DFT results

α-aluminium oxide [R-3c, no. 167], C_Al-Mg_Al pair, charge -1, spin 1/2, about C1 symmetry, nucleus: Al with 6 O at 1.82 to 2.12 Å, 3.18 Å from the atom with the most spin by PBEsol on HSE06 geometries (remark: the isotropic part lacks core polarization) => isotropic ²⁷Al hyperfine coupling a 30.2 MHz, axial ²⁷Al hyperfine coupling b (A∥ = a + 2b) 2.17 MHz
aluminium nitride, S_N-Zr_Al pair, charge 0, spin 1, about C3v symmetry, nucleus: Al with 4 N at 1.87 to 1.96 Å, 2.76 Å from the atom with the most spin, mean of 3 alike by DD-PBE0 on HSE06 geometries (remark: the isotropic part lacks core polarization) => isotropic ²⁷Al hyperfine coupling a 1.56 MHz, axial ²⁷Al hyperfine coupling b (A∥ = a + 2b) 0.64 MHz